Calculated properties

| compound | symmetry | system | method | result |
|---|---|---|---|---|
| cesium lead iodide (CsPbI3) | Cmcm, #63 | biaxially strained by +0.8% in the (001) plane | PBEsol | median energy of optical excitations 4.506 eV; energy relative to the unstrained structure 0.348 meV atom⁻¹; mean biaxial stress (tension positive) 0.165 GPa |
| Ti4Co3IrAs4 | P-43m | - | LDA+U | median energy of optical excitations 3.176 eV |
| β-lead(II) oxide | - | - | rev-vdW-DF2 | median energy of optical excitations 4.649 eV |
| SbNO2F6 | Cmmm | - | r²SCAN+D3(BJ) | median energy of optical excitations 11.85 eV |
| PbTe | P63/mmc | - | r2SCAN | median energy of optical excitations 2.667 eV |
| HfZr2TiO8 | I4/mmm, #139 | - | TASK | median energy of optical excitations 8.520 eV |
| SeOCl2 | P2_1/m, #11 | - | r²SCAN+rVV10 | median energy of optical excitations 6.571 eV |
| Ba2BiTaO6 | R-3, #148 | - | PBEsol | median energy of optical excitations 6.328 eV |